{"formula": "orthorhombic Hf4ZrNbC2N4", "sg": "Amm2", "xc": "PBE", "remark": "doubtful: it includes the strain energy of another functional's geometry", "excess enthalpy over a mechanical mixture of I4mm Hf2ZrCN2 and I4mm Hf2NbCN2 [meV per atom]": -0.316}